First-principles data

Ru(0001)-p(2×2)-O (θ = 1/4, hcp sites), surface Ru atom (bonded to H and 9 Ru; 1.2 Å below the adsorbate-free surface's top heavy atom) beside reacted SiH2(NMe2)2 (split into C4H12N2Si (on O and Ru) and 2 × H (on Ru)), at a coverage of 0.99/nm² / RPBE ΔSCF on r2SCAN+rVV10 geometries (remark: its lab check passed, but had no case like this; other products may be lower) / core-level Ru 3d5/2 binding energy (from the Fermi level, calibrated to one measured line) 279.49 eV / core-level Ru 3d5/2 binding-energy shift (relative to the substrate's own line) -0.50 eV
pristine RuAl(110), surface Ru atom (bonded to 6 Al and 4 Ru, and to N of the adsorbate; 0.2 Å above the adsorbate-free surface's top heavy atom) beside reacted N2O (split into N2 (on Ru) and O (on Al and Ru)), at a coverage of 1.00/nm² / r2SCAN ΔSCF on r2SCAN+rVV10 geometries (remark: its lab check passed, but had no case like this; its calibration, in a metal, may not carry over; other products may be lower) / core-level Ru 3d5/2 binding energy (from the Fermi level, calibrated to one measured line) 279.13 eV